Calculated properties

Compound & Space group & System & Functional & Remark & Result & observed \\
\hline
Cd2Zn6S6TeSe & Pm & +3% biaxial strain in the (100) plane, other dimensions held & GGA-PBEsol & doubtful & E$_{strained}$ − E$_{unstrained}$ 17.10 meV per atom & - \\
ordered Mg$_{0.5}$Zn$_{0.5}$O & #156 & P3m1 ordered phase, 17% dissimilar pairs & rigid-ion Morse (force field) & - & average volume per atom 11.9 Å3/atom & - \\
CrRuCN & R3m & - & GGA-PBE & - & computed band-gap energy 0.00 eV & - \\
Bi$_3$Pd$_4$Sb & #187 & - & GGA-PBEsol & - & computed band-gap energy 0.00 eV & - \\
ordered In$_{0.5}$Ga$_{0.5}$Se & #160 & - & PET-OMat-S+D3(BJ) (machine-learned potential) & - & bulk modulus 29 GPa & - \\
rhombohedral BiAlO3 & R3c & -2% biaxial strain in the (0001) plane & r²SCAN & - & E$_{strained}$ − E$_{unstrained}$ 12.77 meV per atom; mean in-plane stress σ$_∥$ (positive = tensile) -9.252 GPa & - \\
InGa4AlP6 & Cm & - & HSE06@PBE & - & computed lowest direct band-gap energy E$_{dir}$ 2.115 eV & - \\
zincblende AlN & - & +1% (111) biaxial strain & PBE+D3(BJ)-ATM & - & E$_{strained}$ − E$_{unstrained}$ 3.156 meV per atom; mean in-plane stress σ$_∥$ (positive = tensile) 4.747 GPa & - \\
Sr2TiNbO6 & P4/mmm & at 9 GPa & r²SCAN & - & lattice parameter along the a axis 3.922 Å; unit cell dimension c 7.830 Å; calculated density 5.681 g/cm3; average nearest-neighbour interatomic distance 2.100 Å; average nearest-neighbor distance at the 6-coordinate Ti site 1.954 Å & - \\
ordered Sn$_{0.5}$Si$_{0.5}$O$_2$ & #4 & -1.6% (100) biaxial strain & GGA-PBE & - & computed band-gap energy 2.79 eV & - \\
Pd & #225 & - & GFN1-xTB (tight binding) & - & bulk modulus 150 GPa & bulk modulus = 180.8 GPa (300 K) \\
TaMoS2Te2 & P3m1 & - & LDA & - & density of states within about 0.2 eV of the Fermi energy 0.583 states/eV per atom & - \\
Cd$_2$Hg$_2$STe$_3$ & #6 & +2.4% (100) biaxial strain & Stillinger-Weber (force field) & - & E$_{strained}$ − E$_{unstrained}$ 6.216 meV per atom; mean in-plane stress σ$_∥$ (positive = tensile) 1.287 GPa & - \\
BiAsS2 & P3m1 & on the lattice of BiAsSe2 & PBE+D3(BJ) & - & density of states within about 0.4 eV of the Fermi energy 0.131 states/eV per atom & - \\
Al$_2$GeNi$_9$ & #123 & +2.25% (100) biaxial strain & r²SCAN & - & net magnetization 0.18 μB/atom & - \\
O$_2$Ti & #154 & +2.4% (11$\bar{2}$0) biaxial strain & GGA-PBEsol & - & static k value 8.5 & unstrained O2Ti (rutile, P42/mnm): static permittivity = 85 (ceramic, 99.5% O2Ti) \\
Cu3Au-type Cu$_3$Pd & - & +2% (111) biaxial strain & PET-OMAD-S (machine-learned potential) & without LO-TO splitting & maximum zone-center phonon frequency (no LO-TO splitting) 242 cm^-1 & - \\
Ge3N2O3 & Cmc21 & - & PBE+D3 & doubtful: it includes the strain energy of another functional's geometry & formation energy per atom -0.79 eV atom⁻¹ & - \\
InAlO3 & R32 & - & GGA-PBEsol & doubtful: it includes the strain energy of another functional's geometry & formation energy per atom -2.29 eV atom⁻¹ & - \\
Ge$_2$O$_6$SnZr & #160 & - & GGA-PBEsol & - & computed band-gap energy 2.20 eV & - \\
NaZnAs & P4/nmm & +1.5% biaxial strain in the (001) plane & LDA & - & average volume per atom 19.3 Å3/atom & - \\
ordered MoS$_{1.5}$Se$_{0.5}$ & #187 & - & r2SCAN+rVV10 & doubtful: it includes the strain energy of another functional's geometry & formation energy per atom -0.96 eV atom⁻¹ & - \\
Ga$_2$ISb & #156 & - & r²SCAN & doubtful & density of states within about 0.4 eV of the Fermi energy 0.264 states/eV per atom & - \\
W4Se7Te & P3m1 & -3% biaxial strain in the (0001) plane & GGA-PBE & doubtful & hole effective mass (harmonic mean over directions) 0.831 m_e & - \\